Computed values

CoNi (space group R-3m) by HSE06 → DOS near E_F (about ±0.2 eV) 0.183 states/eV per atom, spin polarisation of the electronic states near the Fermi level 13.06 %, maximum local spin moment 1.880 μB [lab value: CoNi (Fm-3m): ordered moment = 1.8 μB (for Co, neutron diffraction)]